Simulation summary

According to ωB97X-D3(BJ), gaseous SnH3(NHtBu)⁻ (doublet, anion of: (tert-butylamido)trihydridotin) (remark: the ion is at best metastable) has a max Hirshfeld ρ_spin (one lone H on the central Sn) of 0.19 and a Hirshfeld spin population on the tert-butylamido ligand of 0.31.
At the ωB97X-D3(BJ) level, gaseous SnH3(NiPr2)⁻ (doublet, anion of: (diisopropylamido)trihydridotin) (remark: the ion is at best metastable) shows a max Hirshfeld ρ_spin (one lone H on the central Sn) of 0.20 and a Hirshfeld spin population on the diisopropylamido ligand of 0.31.